DFT (r2SCAN) predicts that Al4Zr5 in P6_3/mcm has an optical absorption per unit volume of a small spherical particle in water between 400 and 700 nm of 15 μm²/μm³ and an optical absorption per unit volume of a small spherical particle in water between 700 and 1350 nm of 5.3 μm²/μm³.